Calculated properties

AgPdZr (I4mm); DFT (PBEsol); B_0 150 GPa
BeCdS3Zn (Cm); hybrid DFT (HSE06); calculated VBM–CBM gap 2.92 eV
SSe (P1), +1.5% (010) biaxial strain; rVV10 (remark: doubtful: it relaxed to a cell whose proportions differ from the given one's by over 8%; without LO-TO splitting); highest optical phonon frequency at Γ 385 cm⁻¹
TiIrAs (F-43m), on the lattice of TiCoAs; hybrid DFT (HSE06); calculated VBM–CBM gap 1.92 eV
Li2Be2PBi (P4mm); PET-OMAD-S (machine-learned potential); second-order elastic constant C44 29.93 GPa; ν_H 0.309; longitudinal sound velocity v_l (polycrystalline) 4.018 km s⁻¹; isotropic aggregate V_S 2.112 km s⁻¹; Debye characteristic temperature from elastic data 280.4 K
BaGe2RhSn (I4mm); MACE-MPA-0 (machine-learned potential); B_0 71 GPa
Ca4F4SSe (C2/m); DFT (r2SCAN); lattice constant a 14.82 angstrom; b lattice parameter 3.959 angstrom; lattice constant c 6.861 angstrom; crystallographic density D_x 3.232 g/cc; mean nearest-neighbour distance 2.432 angstrom; β (conventional cell) 117.6 deg
AgGaTe2 (R3m); DFT (PBEsol) (remark: without LO-TO splitting); highest optical phonon frequency at Γ 213 cm⁻¹
GeNb5 (Cmmm); hybrid DFT (HSE06); ΔE_f -0.24 eV atom⁻¹
AgInSb (Ima2); DFT (PBEsol); DOS within ~0.2 eV of E_F 0.419 states/eV per atom; G_VRH 13.71 GPa; Young's modulus (Voigt–Reuss–Hill average) 38.62 GPa; Drude plasma energy ħω_p averaged over directions 6.103 eV; ⟨ρλ⟩ (orientational average) 12.26 10⁻¹⁶ Ω m²; ν_H 0.408
Al2As5In4P (P3m1); WC; calculated lowest direct band-gap energy E_dir 0.333 eV
AgNNi3 (Pm-3m), ε_biax = +3% in the (001) plane, all other strains zero; DFT (r2SCAN) (remark: without LO-TO splitting); highest optical phonon frequency at Γ 536 cm⁻¹
K3O4V (I-42m), +1% (001) biaxial strain; DFT (r2SCAN); relative change in the (001) interplanar spacing -1.532 %
Br2Cl4Cs2Ge (I4/mmm); hybrid DFT (HSE06); atomic volume 33.8 Å³ per atom
CsZnAs (P4/nmm); PET-OMAD-S (machine-learned potential); atomic volume 27.4 Å³ per atom
AlAs3Ga3N (Pm), ε_biax = +1% in the (001) plane, all other strains zero; optB86b-vdW; total energy per atom referenced to zero strain 2.212 meV atom⁻¹; ⟨σ_∥⟩ (tension positive) 1.882 GPa
GaTa8 (I4/mmm); PET-OMat-S (machine-learned potential); atomic volume 18.0 Å³ per atom
SiTi3 (Pm-3n); SevenNet-0 (machine-learned potential); softest optical mode frequency at q = 0 (negative if unstable) 144.3 cm⁻¹
GaIrRhZn (F-43m); PBEsol+DMFT; highest long-lived on-site d-electron moment in the paramagnetic (PM) phase 0.036 Bohr magnetons; largest instantaneous d-shell magnetic moment 1.129 Bohr magnetons; effective mass enhancement 1.051
AuSb2Sn (Cmmm), under an applied pressure of 2 GPa; rev-vdW-DF2; softest optical mode frequency at q = 0 (negative if unstable) 58.02 cm⁻¹
AuCu2La3 (P4/mmm); DFT (r2SCAN); Drude plasma energy ħω_p averaged over directions 5.134 eV; intraband plasma energy for polarisation parallel to the basal plane 5.338 eV; ħω_p,c 4.699 eV; ⟨ρλ⟩ (orientational average) 11.28 10⁻¹⁶ Ω m²; basal-plane ρλ 10.49 10⁻¹⁶ Ω m²; product of resistivity and electron mean free path along the c direction 13.29 10⁻¹⁶ Ω m²
Al2BInP4 (R3m); DFT (PBEsol) (remark: doubtful: the gap is so narrow that the bands may be crossed or inverted); calculated VBM–CBM gap 0.10 eV
BeHg2MgTe4 (P-4m2); DFT (r2SCAN); ΔE_f -0.43 eV atom⁻¹
InLiSe3Zn (P1); r2SCAN+D3(BJ)-ATM; atomic volume 24.6 Å³ per atom
Mg2Pd2Sc (C2/m), +1.6% [001] uniaxial strain, lateral dimensions fixed; DFT (PBEsol) (remark: without LO-TO splitting); highest optical phonon frequency at Γ 275 cm⁻¹
Sr2Ge (Fm-3m), -0.5% uniaxial strain along [111]; PBEsol on HSE06 bands + spin-orbit coupling; directionally averaged electron mobility at room temperature 56.78 cm²/Vs; electron mobility parallel to the applied stress at room temperature 56.69 cm²/Vs; average electron mobility perpendicular to the stress at room temperature 56.82 cm²/Vs; Tr(μ_h)/3 at room temperature 12.01 cm²/Vs; 300 K mobility of holes in the loading direction 14.62 cm²/Vs; average hole mobility perpendicular to the stress at room temperature 10.71 cm²/Vs
CuInS4Si (I-4), -0.5% (001) biaxial strain; r2SCAN+D4; calculated VBM–CBM gap 1.97 eV
Nb2W3Ta4 (P-3m1); DFT (PBEsol); atomic volume 16.8 Å³ per atom
NaIrS2 (R-3m); DFT (r2SCAN) (remark: doubtful: two programs disagree under PBEsol); c-axis lattice thermal conductivity at room temperature 2.026 W/m·K
Sr2YScAg4Zn2 (C222); PET-OMat-S (machine-learned potential) (remark: without LO-TO splitting); highest optical phonon frequency at Γ 188 cm⁻¹
AuInTe4 (C2/m); hybrid DFT (HSE06); softest optical mode frequency at q = 0 (negative if unstable) 36.93 cm⁻¹
Hf2N3Zr2 (I4/mmm); r2SCAN+rVV10 (remark: doubtful: it includes the strain energy of another functional's geometry); ΔE_f -1.80 eV atom⁻¹